DFT results

Mg3BeP2O (space group P4/mmm) by TPSS -> atomic volume 17 Å³ per atom
vanadium molybdenum silicide V$_{3}$MoSi$_{2}$ (space group Fmm2, no. 42) by DFT-HSE06 -> atomic volume 13 Å³ per atom
Ti-Al compound Ti$_{4}$Al$_{3}$ (space group I4/mmm, no. 139) by MS0 -> atomic volume 17 Å³ per atom
CdGaAlSSe$_{3}$ (space group P1, no. 1), +2% biaxial strain parallel to (001) by TM (remark: doubtful: the cell isn't fully relaxed) -> atomic volume 25 Å³ per atom
Sn$_{3}$Ge$_{2}$Pb (space group I-4m2, no. 119) by DFT-HSE06 -> atomic volume 32 Å³ per atom
sodium magnesium zirconium selenide Na$_{2}$MgZrSe$_{4}$ (space group P2/m, no. 10) by DFT-r2SCAN -> atomic volume 23 Å³ per atom
La2YScO6 (space group P1) by DFT-HSE06 -> atomic volume 16 Å³ per atom
Sc3N2 (space group P-3m1) by DFT-PBEsol -> atomic volume 14 Å³ per atom
TiAs2O6F2 (space group P-3) by DFT (LDA) -> atomic volume 13 Å³ per atom
Ca$_{4}$Au$_{4}$As$_{3}$P (space group Fmm2, no. 42) by DFT-PBEsol -> atomic volume 22 Å³ per atom
La$_{2}$SbSe (space group P4/mmm, no. 123) by optPBE-vdW -> atomic volume 32 Å³ per atom
rubidium gallium fluoride Rb$_{2}$GaF$_{5}$ (space group P4/mmm, no. 123) by DFT-PBEsol -> atomic volume 19 Å³ per atom
Ta-Nb-Pt compound Ta$_{2}$Nb$_{2}$Pt (space group Cm, no. 8), +1.2% axial strain in the [010] direction by SevenNet-l3i5 (machine-learned potential) -> atomic volume 18 Å³ per atom
molybdenum nitride MoN$_{2}$ (space group P-6m2, no. 187), -3% biaxial strain parallel to (0001) by PET-MAD-S 1.6 (machine-learned potential) -> atomic volume 9 Å³ per atom
ordered Ba$_{0.5}$Ca$_{0.5}$N$_{2}$ (space group C2, no. 5), -2% biaxial strain parallel to (001) by MS-PBEl -> atomic volume 16 Å³ per atom
SnMg$_{3}$SeTe$_{3}$ (space group Pmm2, no. 25) by DFT-r2SCAN -> atomic volume 35 Å³ per atom